Simulation summary

HSE run on yttrium chromium gallium carbide YCr2Ga2C in P4/mmm, no. 123 finished: minimum optical phonon frequency ω_min at the Γ point (imaginary modes negative) = 134.7 cm-1
r2SCAN+D3(BJ)-ATM run on Se2 Si1 in P6_322, no. 182 finished: minimum optical phonon frequency ω_min at the Γ point (imaginary modes negative) = -133.7 cm-1